First-principles data

HISS run on CaNiSi2 (R-3m) finished: computed band gap = 0.00 eV
r2SCAN+rVV10 run on TiSeHI (Cm) finished: computed band gap = 1.01 eV
rev-vdW-DF2 run on MoN (P63/mmc), -2.4% biaxial strain in the (10-10) plane finished: computed band gap = 0.00 eV [lab value: unstrained MoN (phase not stated): band gap = 0 eV (a metal, no gap)]
DFT (r2SCAN) run on Cd6SeTe5 (Cm), +2.25% (010) biaxial strain, out-of-plane dimension fixed finished: computed band gap = 0.80 eV
DFT (LDA) run on AsGa2In3N4 (R3m), +2.25% [0001] uniaxial strain finished: computed band gap = 0.00 eV
AM05 run on zinc-blende gallium nitride (F-43m), biaxially strained by +2.4% in the (110) plane finished: computed band gap = 1.41 eV [lab value: unstrained GaN (zincblende, F-43m): band gap = 3.3 eV (0 K)]
WC run on Ca2PdPt (Fm-3m) finished: computed band gap = 0.00 eV
TASK run on AgGaSe2O8 (C2/m), -1% biaxial strain in the (001) plane finished: computed band gap = 2.55 eV
DFT-PBEsol run on BaHfP2 (R-3m) finished: computed band gap = 0.00 eV
HSEsol run on GeNbTi (I4/mmm) finished: computed band gap = 0.00 eV
HISS run on CGaSc2Zr (P4/mmm) finished: computed band gap = 0.00 eV
hybrid DFT (HSE06) run on Al2NP (Pmn21) finished: computed band gap = 1.10 eV